{"formula": "amorphous InGaZnO4 (cooled at 3 K/ps)", "case": "O atom (bonded to 1 In, 1 Ga and 2 Zn; 2.79 Å from the defect) at an O vacancy holding one H (charge -1; as H on metal; the missing O was bonded to 2 Ga and 2 Zn; nearest metals Ga at 1.6 Å, Zn at 1.7 Å, Zn at 2.0 Å, Ga at 2.5 Å and Zn at 3.4 Å)", "xc": "HSE06 on r²SCAN geometries", "remark": "such values missed their lab check; a learned potential made the glass; it may ionize in a larger cell; metals trap two of the electrons, and in HSE06 such forms are almost never as stable as charge +1; the sign means little, as η is near 1", "C_Q(¹⁷O) [MHz]": 2.68}
{"formula": "aluminum nitride", "case": "Li_Al–Mg_Al, charge -1, spin 1, about Cs symmetry, nucleus: Mg with 4 N at 2.01 to 2.05 Å, part of the defect, 2.02 Å from the atom with the most spin", "xc": "r²SCAN on HSE06 geometries", "²⁵Mg quadrupolar coupling constant C_Q [MHz]": 5.81, "net spin within the atom's Voronoi cell [electrons]": 0.002}
{"formula": "monoclinic hafnium oxide", "sg": "No. 14", "case": "Ti_Hf–O_i, charge +1, C1 symmetry, local vibrational mode: the only one, mainly a stretch of O-O", "xc": "r²SCAN", "remark": "its lab check passed, but had no case like this", "harmonic ¹⁶O → ¹⁸O isotope shift for the defect O atom [cm⁻¹]": -24.4, "isotopic shift in harmonic frequency on substituting ¹⁸O for ¹⁶O at a site 1.39 Å from the defect's O [cm⁻¹]": -27.9}
{"formula": "cubic indium oxide", "case": "Au_In, on the In site with 6 O neighbours at a mean 2.19 Å, net spin 1 μB at charge +1 and 0 μB at charge 0, in a metastable form at charge +1", "xc": "r²SCAN", "remark": "one charge is never the lowest (negative U); such energies were too low in their lab check", "vertical photoluminescence energy for electron capture at charge +1 [eV]": 0.09}
{"formula": "(101) surface of α-cristobalite SiO2 with 4.9 Q³ silanols/nm²", "case": "band of the bend of OH bonded to Si (mixed with the Si-O stretch of OH bonded to Si; the 2nd highest in wavenumber of 3 such; one mode per cell) at the reacting site before the step Zr-O-H* + HfCl4 → Zr-O-HfCl3* + HCl (earlier: ZrCl4 binds at O-H and loses Cl as HCl, then H2O replaces the grafted group's Cl with OH, releasing HCl (three times)), 1.6 nm² cell", "xc": "rev-vdW-DF2", "remark": "not checked against measurements", "IR intensity per cell from the dynamic dipole normal to the surface [km/mol]": 2.0}
{"formula": "midpoint configuration between AbC AcB and AbC BaC in antiparallel-stacked bilayer MgCl2", "case": "sites lettered from the bottom, anions in capitals", "xc": "r²SCAN+rVV10", "remark": "not checked against measurements", "energy difference relative to the AbC AcB stacking configuration [meV per unit cell]": 9.72, "interlayer separation measured between the facing planes of atoms [angstrom]": 3.215}
{"formula": "amorphous Ga-Zn-O with Ga:Zn = 2:1", "case": "Ga atom (bonded to 4 O at 1.83 to 1.89 Å) (the higher in coupling of 2 such), defect-free, quenched sample 6", "xc": "r²SCAN with semicore states", "remark": "such values missed their lab check; a learned potential made the glass", "⁷¹Ga quadrupolar coupling constant C_Q [MHz]": 13.0}
{"formula": "4H-silicon carbide", "case": "Al_Si–V_Si, on the hexagonal site of Si and the quasi-cubic site of Si, net spin 3 μB at charge -2 and 2 μB at charge -3", "xc": "HISS + one-dimensional multiphonon theory with HSE06 coupling", "remark": "the spin is unsure; the pair isn't bound at some charges; from an extrapolated curve; such values missed their lab check badly, and real capture can be far faster", "direct multiphonon electron capture cross-section at 300 K, charge state -2 [cm²]": 2.9e-20}
{"formula": "amorphous In-Ga-Zn oxide (In:Ga:Zn = 3:2:1)", "case": "In atom (bonded to 5 O at 2.08 to 2.31 Å), defect-free, quenched sample 7", "xc": "LAK on r²SCAN geometries", "remark": "such values missed their lab check, which had only other elements; a learned potential made the glass; the sign means little, as η is near 1", "¹¹⁵In NQCC (C_Q) [MHz]": 252}
{"formula": "aqueous oxidation of the Si-Sb bond of Si(OH)3-SbH2 (a cluster model of antimony-doped silicon) by HO2⁻", "case": "3 further explicit waters, etchant at 1 mol/L, multistep oxidation", "xc": "r²SCAN-D4/SMD//B3LYP-D4", "remark": "this method missed its lab check; the change with temperature is unreliable", "log₁₀(k_TST/s⁻¹) per bond (80 °C, [etchant] = 1 M)": 6.9}
{"formula": "OH/H-terminated GaAs(110), with one OH per surface Ga and one H per surface As", "case": "reaction O-H* + WF6 → O-WF5* + HF (first ligand exchange), 1.35 nm² cell", "xc": "transition-state theory on rev-vdW-DF2//r²SCAN+rVV10", "remark": "r2SCAN+rVV10 missed its lab check on barriers", "log10(k/s⁻¹) from the adsorbed state at 300 °C": 6.1, "log10(k/s⁻¹) from the adsorbed state at 400 °C": 7.2}
{"formula": "RhAl (CsCl prototype), Σ5 (310)[001] symmetric tilt GB, Mg on Al site", "case": "one solute atom per 0.84 nm²", "xc": "GGA-PBEsol", "remark": "not checked against measurements", "effect of solute on work of separation, per solute atom, Rice-Wang (positive = cohesion-enhancing, negative = embrittling), ground-state solute site on either fracture surface [eV]": -0.24}